Formula	System	Theory	Remark	C_Q(¹⁷O) [MHz]
am-InGaZnO<sub>4</sub>	O atom (bonded to 2 In, 1 Ga and 1 Zn; 2.92 Å from the defect) at an O vacancy holding one H (charge +1; as H on metal; the missing O was bonded to 3 In and 1 Ga; nearest metals In at 2.2 Å, Ga at 2.3 Å, In at 2.3 Å, In at 2.7 Å and Ga at 3.6 Å)	HSE06 on r2SCAN geometries	such values missed their lab check; a learned potential made the glass	-3.65